With HSE06 ΔSCF on r2SCAN geometries, we obtain for an O atom (neighbours Ga at 1.84 Å (which has 4 O), Ga at 1.85 Å (4 O), Zn at 1.93 Å (4 O); 3.76 Å from the defect) at an O vacancy (charge +2; the missing O was bonded to 2 Ga and 1 Zn; nearest metals Ga at 1.9 Å, Zn at 2.0 Å, Ga at 2.7 Å, Ga at 3.3 Å and Zn at 3.4 Å) in a-Ga-Zn-O (cation ratio Ga:Zn = 1:1) (remark: not checked against measurements; a learned potential made the glass; without the cell's charged background, about 0.2 eV higher per unit of positive charge) an oxygen 1s core-level binding energy minus its mean value in the film without defects of 0.23 eV. Calculations on an O atom (neighbours Ga at 1.82 Å (which has 3 O), Ga at 1.91 Å (4 O), Zn at 1.96 Å (4 O); 2.69 Å from the defect) at an O vacancy with one H 2.2 Å away (charge -1; as H on metal; the missing O was bonded to 3 Ga; the metals nearest to the vacant site are Ga at 1.6 Å, Ga at 1.6 Å, Ga at 2.5 Å, Ga at 3.2 Å and Ga at 3.3 Å) in a-InGaZnO (In:Ga:Zn = 1:3:2) with LAK ΔSCF on r2SCAN geometries (remark: not checked against measurements; a learned potential made the glass; metals trap two of the electrons, and in HSE06 such forms are almost never as stable as charge +1; without the cell's charged background, about 0.2 eV higher per unit of positive charge) yield an oxygen 1s core-level binding energy minus its mean value in the film without defects of -0.55 eV. With LAK ΔSCF on r2SCAN geometries, we obtain for a hydroxyl's O at interstitial H (charge +1) in amorphous In-Ga oxide (In:Ga = 1:2) (remark: a learned potential made the glass; without the cell's charged background, about 0.2 eV higher per unit of positive charge; some sites aren't minima in HSE06; some sites include a lasting rearrangement of the glass) an O 1s XPS binding-energy shift from the element's mean in the defect-free film (32-site average) of 1.43 eV, an O 1s core-level shift (CLS) from the mean O 1s BE of the defect-free film, minimum across 32 sites of 0.72 eV, an O 1s core-level binding energy shift relative to the O average in the defect-free film (maximum over 32 sites) of 2.51 eV, an O 1s ⟨ΔEb⟩ over the 7 sites with bonds to 2 Ga (zero at the mean O binding energy of the film without defects) of 1.71 eV, a mean core-level binding-energy shift ΔEB of O 1s (7 sites bonded to 2 In and 1 Ga, zero at the O average of the defect-free film) of 1.33 eV and a mean core-level binding-energy shift ΔEB of O 1s (10 sites bonded to 1 In and 1 Ga, zero at the O average of the defect-free film) of 1.43 eV. Calculations on Al on Y's site next to interstitial H in cubic Y2O3 (Ia-3) (charge +1, on the Y site with 6 O at 2.25 to 2.33 Å, atom: O with 1 H at 0.99 Å, 3 Y at 2.34 to 2.46 Å, 1 Al at 2.79 Å and 1 O at 2.79 Å, 1.0 Å from the defect) with HSE06 ΔSCF on r2SCAN geometries (remark: such values missed their lab check) yield a ΔBE(O 1s) vs. defect-free bulk of 2.17 eV. With LAK ΔSCF on r2SCAN geometries, we obtain for an O atom (neighbours Zn at 1.99 Å (which has 4 O), In at 2.10 Å (5 O), In at 2.20 Å (5 O), In at 2.38 Å (5 O); 3.97 Å from the defect) at an O vacancy (charge +2; the missing O was bonded to 4 In; nearest metals In at 2.2 Å, In at 2.2 Å, In at 2.4 Å, In at 2.4 Å and In at 3.0 Å) in a-In-Zn-O (cation ratio In:Zn = 5:1) (remark: not checked against measurements; a learned potential made the glass; without the cell's charged background, about 0.2 eV higher per unit of positive charge) an oxygen 1s core-level binding energy minus its mean value in the film without defects of 0.71 eV. Calculations on an O atom (bonded to 3 Al at 1.77 to 1.81 Å; 2.7 Å from the defect's centre; 1.1 Å into the amorphous Al2O3 from the interface) at an O vacancy (charge +2; 1.1 Å into the amorphous In3GaZn2O8 from the interface) in a stack of amorphous Al2O3 on amorphous In3GaZn2O8 with HSE06 ΔSCF (remark: atoms' shifts narrowly missed their lab check; one small model of the interface; includes a wider rearrangement of the stack) yield an O 1s XPS peak shift toward higher binding energy from the average position inside the amorphous Al2O3 before the defect is introduced of 1.53 eV. With HSE06 ΔSCF, we obtain for an O atom (bonded to 1 H at 0.97 Å and 2 Si at 1.71 to 1.76 Å; bonded to the added H; 2.4 Å into the amorphous SiO2 from the interface) at interstitial H (charge +1; 3.3 Å into the amorphous SiO2 from the interface) in a stack of m-HfO2(001) on a-SiO2 (remark: atoms' shifts narrowly missed their lab check; one small model of the interface) a ΔEB(O 1s) relative to the same atom in the defect-free system of 4.06 eV. With HSE06 ΔSCF on r2SCAN+rVV10 geometries, we obtain for an O atom (bonded to C; O-C 1.13 Å) of intact adsorbed Mo(CO)6 on beta-Si3N4 (0001) (clean surface) (coverage = 0.67/nm2) (remark: not checked against measurements; the surface is metastable, as it has a lower form; at best metastable, as a reacted form is lower; less sure, as electrons probably drifted into a level that the hole pulls down) a core-level O 1s binding-energy shift relative to O bonded to C in gaseous hexacarbonylmolybdenum of 0.15 eV. Calculations on an O atom (bonded to 2 Si at 1.62 to 1.69 Å with an angle of 154°; 2.2 Å from the defect's centre; 1.9 Å into the Si from the interface) at a Si vacancy (charge -1; spin moment 1 μB; 2.1 Å into the Si from the interface) in a stack of SiO2/Si(001) under 1.5% biaxial tension with PBEsol ΔSCF on HSE06 geometries (remark: atoms' shifts narrowly missed their lab check; one small model of the interface; the mean of any spin-split line; atoms move off their sites) yield a ΔEB(O 1s) relative to the same atom in the defect-free system of -0.92 eV. Calculations on an O atom (bonded to 2 W at 2.04 to 2.11 Å and 1 Hf at 2.05 Å; 3.6 Å from the defect's centre; 1.6 Å into the monoclinic HfO2(010) from the electrode's outer plane) at H on O's site (1.8 Å into the monoclinic HfO2(010) from the electrode's outer plane) in a stack of monoclinic HfO2(010) film with W(110) top and bottom electrodes and 5.6 × 10¹⁴ cm⁻² of extra oxygen with LAK ΔSCF on r2SCAN geometries (remark: atoms' shifts narrowly missed their lab check; one small model of the interface; includes a wider rearrangement of the stack; the shift's zero is unsure by a few tenths of an eV) yield a binding-energy shift of the O 1s photoelectron line from its mean position in defect-free m-HfO2(010) at 3–5.5 Å from the metal of -0.82 eV. Calculations on an O atom (neighbours In at 2.06 Å (which has 5 O), In at 2.14 Å (5 O), In at 2.36 Å (6 O), In at 2.42 Å (6 O); 3.62 Å from the defect) at an O vacancy (charge +2; the missing O was bonded to 4 In; nearest metals In at 2.1 Å, In at 2.2 Å, In at 2.4 Å, In at 2.6 Å and In at 3.5 Å) in amorphous In-Ga oxide (In:Ga = 3:1) with HSE06 ΔSCF on r2SCAN geometries (remark: not checked against measurements; a learned potential made the glass; the structure isn't a minimum in HSE06; without the cell's charged background, about 0.2 eV higher per unit of positive charge) yield an oxygen 1s core-level binding energy minus its mean value in the film without defects of 0.21 eV. With HSE06 ΔSCF on r2SCAN+rVV10 geometries, we obtain for an O atom (in COS; bonded to C, and to Si of the surface) of reacted COS (inserted into a surface Si-Si bond) on (OH + H)/Si(100)-(2×1) (one pair per dimer, all OH on one side of the row) (coverage = 0.85/nm2) (remark: not checked against measurements; the surface is metastable, as it has a lower form; other products may be lower) an O 1s binding energy shift relative to O bonded to C in gas-phase COS of -3.66 eV.